At the DFT-r2SCAN level, SrLaON (space group R3m) shows a m_e* (DOS) of 1.5 m_e, a N_C (300 K) of 4.6e+19 cm⁻³, a splitting between the lowest and second-lowest conduction bands of 2.49 eV, a m_h of 3.4 m_e, a density of states effective mass of holes of 12 m_e and an effective density of states for holes at T = 300 K of 1.1e+21 cm⁻³.

According to DFT-r2SCAN, Cu3ScO6 (space group Cmmm) has a m_e* (DOS) of 11 m_e, a N_C (300 K) of 9e+20 cm⁻³, an energy difference from the first conduction band to the next with the same spin of 0.00 eV, a m_h of 1.8 m_e, a density of states effective mass of holes of 5.2 m_e and an effective density of states for holes at T = 300 K of 3e+20 cm⁻³.

At the r2SCAN+rVV10 level, CsRb2CuO2 (space group Pnnm) shows a m_e* (DOS) of 0.56 m_e, a N_C (300 K) of 1.1e+19 cm⁻³, a splitting between the lowest and second-lowest conduction bands of 0.94 eV, a m_h of 12 m_e, a density of states effective mass of holes of 21 m_e and an effective density of states for holes at T = 300 K of 2.4e+21 cm⁻³.

According to r2SCAN+rVV10, BrH6N2Tl (space group C2/c) has a m_e* (DOS) of 2.1 m_e, a N_C (300 K) of 7.8e+19 cm⁻³, a splitting between the lowest and second-lowest conduction bands of 0.51 eV, a m_h of 3.7 m_e, a density of states effective mass of holes of 7.0 m_e and an effective density of states for holes at T = 300 K of 4.7e+20 cm⁻³.

At the DFT-r2SCAN level, GeHf2Pt2Sn (space group Pm) shows a m_e* (DOS) of 2.0 m_e, a N_C (300 K) of 6.9e+19 cm⁻³, a splitting between the lowest and second-lowest conduction bands of 0.00 eV, a m_h of 0.62 m_e, a density of states effective mass of holes of 2.2 m_e and an effective density of states for holes at T = 300 K of 8.2e+19 cm⁻³.

According to r2SCAN+rVV10, C12H18N6O (space group C2/c) has a m_e* (DOS) of 10 m_e, a N_C (300 K) of 8e+20 cm⁻³, a splitting between the lowest and second-lowest conduction bands of 0.00 eV, a m_h of 2.0 m_e, a density of states effective mass of holes of 4.8 m_e and an effective density of states for holes at T = 300 K of 2.6e+20 cm⁻³.

According to r2SCAN+rVV10, Br6K2NaPm (space group P2_1/c) has a m_e* (DOS) of 11 m_e, a N_C (300 K) of 9.1e+20 cm⁻³, a splitting between the lowest and second-lowest conduction bands of 0.00 eV, a m_h of 5.0 m_e, a density of states effective mass of holes of 4.7 m_e and an effective density of states for holes at T = 300 K of 2.6e+20 cm⁻³.

According to r2SCAN+U, CrLa2MgO6 (space group C2/m) has a m_e* (DOS) of 4.2 m_e, a N_C (300 K) of 2.1e+20 cm⁻³, an energy difference from the first conduction band to the next with the same spin of 1.42 eV, a m_h of 3.7 m_e, a density of states effective mass of holes of 3.3 m_e and an effective density of states for holes at T = 300 K of 1.5e+20 cm⁻³.

According to r2SCAN+rVV10, (H3O)TcO4 (space group P1) has a m_e* (DOS) of 4.7 m_e, a N_C (300 K) of 2.5e+20 cm⁻³, a splitting between the lowest and second-lowest conduction bands of 0.02 eV, a m_h of 6.0 m_e, a density of states effective mass of holes of 6.2 m_e and an effective density of states for holes at T = 300 K of 3.8e+20 cm⁻³.

At the r2SCAN+rVV10 level, C6H18AsCl2NSi2 (space group P-1) shows a m_e* (DOS) of 6.6 m_e, a N_C (300 K) of 4.2e+20 cm⁻³, a splitting between the lowest and second-lowest conduction bands of 0.20 eV, a m_h of 6.5 m_e, a density of states effective mass of holes of 7.0 m_e and an effective density of states for holes at T = 300 K of 4.7e+20 cm⁻³.

At the r2SCAN+rVV10 level, K2NaScAs2 (space group Ibam) shows a m_e* (DOS) of 1.7 m_e, a N_C (300 K) of 5.5e+19 cm⁻³, a splitting between the lowest and second-lowest conduction bands of 0.01 eV, a m_h of 1.1 m_e, a density of states effective mass of holes of 2.3 m_e and an effective density of states for holes at T = 300 K of 9e+19 cm⁻³.

At the DFT-r2SCAN level, S4Sc2Zn (space group Pnma) shows a m_e* (DOS) of 2.7 m_e, a N_C (300 K) of 1.1e+20 cm⁻³, a splitting between the lowest and second-lowest conduction bands of 0.00 eV, a m_h of 0.64 m_e, a density of states effective mass of holes of 0.77 m_e and an effective density of states for holes at T = 300 K of 1.7e+19 cm⁻³.

At the r2SCAN+rVV10 level, BiCe2Se6Tl3 (space group C2/m) shows a m_e* (DOS) of 0.34 m_e, a N_C (300 K) of 5e+18 cm⁻³, an energy difference from the first conduction band to the next with the same spin of 0.43 eV, a density of states effective mass of holes of 33 m_e, an effective density of states for holes at T = 300 K of 4.8e+21 cm⁻³ and an E(VB) − E(VB−1) in the spin channel of the valence-band maximum of 0.65 eV.

At the DFT-r2SCAN level, Fr3LaSb2O6 (space group P-3m1) shows a m_e* (DOS) of 6.8 m_e, a N_C (300 K) of 4.4e+20 cm⁻³, a splitting between the lowest and second-lowest conduction bands of 0.00 eV, a m_h of 1.7 m_e, a density of states effective mass of holes of 4.3 m_e and an effective density of states for holes at T = 300 K of 2.2e+20 cm⁻³.

According to r2SCAN+rVV10, Cu2TeI4 (space group I4/m) has a m_e* (DOS) of 3.0 m_e, a N_C (300 K) of 1.3e+20 cm⁻³, a splitting between the lowest and second-lowest conduction bands of 0.00 eV, a m_h of 1.6 m_e, a density of states effective mass of holes of 3.2 m_e and an effective density of states for holes at T = 300 K of 1.4e+20 cm⁻³.

At the r2SCAN+rVV10 level, NpSe8Tl3Y3 (space group R-3m) shows a m_e* (DOS) of 6.9 m_e, a N_C (300 K) of 4.6e+20 cm⁻³, an energy difference from the first conduction band to the next with the same spin of 0.01 eV, a m_h of 0.37 m_e, a density of states effective mass of holes of 0.40 m_e and an effective density of states for holes at T = 300 K of 6.4e+18 cm⁻³.

According to r2SCAN+rVV10, Ba2I2Te (space group P-3m1) has a m_e* (DOS) of 1.3 m_e, a N_C (300 K) of 3.6e+19 cm⁻³, a splitting between the lowest and second-lowest conduction bands of 1.61 eV, a m_h of 1.5 m_e, a density of states effective mass of holes of 1.4 m_e and an effective density of states for holes at T = 300 K of 3.9e+19 cm⁻³.

According to DFT-r2SCAN, CdF6NaSc (space group P4_2nm) has a m_e* (DOS) of 0.68 m_e, a N_C (300 K) of 1.4e+19 cm⁻³, a splitting between the lowest and second-lowest conduction bands of 0.70 eV, a m_h of 5.3 m_e, a density of states effective mass of holes of 16 m_e and an effective density of states for holes at T = 300 K of 1.6e+21 cm⁻³.

At the r2SCAN+rVV10 level, Bi2GeTe4 (space group R-3m) shows a m_e* (DOS) of 0.70 m_e, a N_C (300 K) of 1.5e+19 cm⁻³, a splitting between the lowest and second-lowest conduction bands of 0.02 eV, a m_h of 0.25 m_e, a density of states effective mass of holes of 0.34 m_e and an effective density of states for holes at T = 300 K of 5e+18 cm⁻³.

At the r2SCAN+U+rVV10 level, Cl6LiMoTl2 (space group R-3m) shows a m_e* (DOS) of 2.1 m_e, a N_C (300 K) of 7.6e+19 cm⁻³, an energy difference from the first conduction band to the next with the same spin of 0.04 eV, a m_h of 5.0 m_e, a density of states effective mass of holes of 6.1 m_e and an effective density of states for holes at T = 300 K of 3.8e+20 cm⁻³.

According to DFT-r2SCAN, N2OZr2 (space group P1) has a m_e* (DOS) of 0.76 m_e, a N_C (300 K) of 1.6e+19 cm⁻³, a splitting between the lowest and second-lowest conduction bands of 0.64 eV, a m_h of 1.7 m_e, a density of states effective mass of holes of 1.7 m_e and an effective density of states for holes at T = 300 K of 5.4e+19 cm⁻³.

According to DFT-r2SCAN, F6FrNb (space group P4_2/mcm) has a m_e* (DOS) of 26 m_e, a N_C (300 K) of 3.3e+21 cm⁻³, a splitting between the lowest and second-lowest conduction bands of 0.00 eV, a m_h of 10 m_e, a density of states effective mass of holes of 12 m_e and an effective density of states for holes at T = 300 K of 9.9e+20 cm⁻³.

At the DFT-r2SCAN level, La2WO6 (space group P2/c) shows a m_e* (DOS) of 8.3 m_e, a N_C (300 K) of 6e+20 cm⁻³, a splitting between the lowest and second-lowest conduction bands of 0.00 eV, a m_h of 5.2 m_e, a density of states effective mass of holes of 6.5 m_e and an effective density of states for holes at T = 300 K of 4.2e+20 cm⁻³.

According to DFT-r2SCAN, O9Ta2Th2 (space group C222_1) has a m_e* (DOS) of 2.3 m_e, a N_C (300 K) of 8.9e+19 cm⁻³, a splitting between the lowest and second-lowest conduction bands of 0.02 eV, a m_h of 3.2 m_e, a density of states effective mass of holes of 4.2 m_e and an effective density of states for holes at T = 300 K of 2.1e+20 cm⁻³.

According to DFT-r2SCAN, Ag2Al2SSe3 (space group C2) has a m_e* (DOS) of 0.19 m_e, a N_C (300 K) of 2.1e+18 cm⁻³, a splitting between the lowest and second-lowest conduction bands of 0.93 eV, a m_h of 1.4 m_e, a density of states effective mass of holes of 2.6 m_e and an effective density of states for holes at T = 300 K of 1e+20 cm⁻³.

At the DFT-r2SCAN level, Rb2NaEuF6 (space group I4/m) shows a m_e* (DOS) of 25 m_e, a N_C (300 K) of 3.1e+21 cm⁻³, an energy difference from the first conduction band to the next with the same spin of 4.53 eV, an energy separation to the opposite-spin conduction band minimum of 3.72 eV, a density of states effective mass of holes of 21 m_e and an effective density of states for holes at T = 300 K of 2.5e+21 cm⁻³.

According to r2SCAN+rVV10, Cd2GeSe4 (space group I-4) has a m_e* (DOS) of 0.15 m_e, a N_C (300 K) of 1.4e+18 cm⁻³, a splitting between the lowest and second-lowest conduction bands of 1.41 eV, a m_h of 0.72 m_e, a density of states effective mass of holes of 1.9 m_e and an effective density of states for holes at T = 300 K of 6.6e+19 cm⁻³.

According to r2SCAN+rVV10, K2Mg2S2Se (space group C2/m) has a m_e* (DOS) of 0.33 m_e, a N_C (300 K) of 4.7e+18 cm⁻³, a splitting between the lowest and second-lowest conduction bands of 1.68 eV, a m_h of 1.2 m_e, a density of states effective mass of holes of 3.8 m_e and an effective density of states for holes at T = 300 K of 1.8e+20 cm⁻³.

According to r2SCAN+rVV10, Rb3Ca2PbBr9 (space group P-3m1) has a m_e* (DOS) of 0.98 m_e, a N_C (300 K) of 2.4e+19 cm⁻³, a splitting between the lowest and second-lowest conduction bands of 0.09 eV, a m_h of 5.3 m_e, a density of states effective mass of holes of 8.1 m_e and an effective density of states for holes at T = 300 K of 5.8e+20 cm⁻³.

At the r2SCAN+rVV10 level, C7H10CuN2O6 (space group P-1) shows a m_e* (DOS) of 24 m_e, a N_C (300 K) of 2.9e+21 cm⁻³, an energy difference from the first conduction band to the next with the same spin of 0.00 eV, a m_h of 8.7 m_e, a density of states effective mass of holes of 7.1 m_e and an effective density of states for holes at T = 300 K of 4.8e+20 cm⁻³.

At the r2SCAN+rVV10 level, Bi4GeS7 (space group P-3m1) shows a m_e* (DOS) of 0.45 m_e, a N_C (300 K) of 7.7e+18 cm⁻³, a splitting between the lowest and second-lowest conduction bands of 0.06 eV, a m_h of 0.98 m_e, a density of states effective mass of holes of 2.9 m_e and an effective density of states for holes at T = 300 K of 1.2e+20 cm⁻³.

According to r2SCAN+rVV10, Cl4ORb2Se (space group Cmcm) has a m_e* (DOS) of 3.8 m_e, a N_C (300 K) of 1.9e+20 cm⁻³, a splitting between the lowest and second-lowest conduction bands of 0.02 eV, a m_h of 3.8 m_e, a density of states effective mass of holes of 9.2 m_e and an effective density of states for holes at T = 300 K of 7e+20 cm⁻³.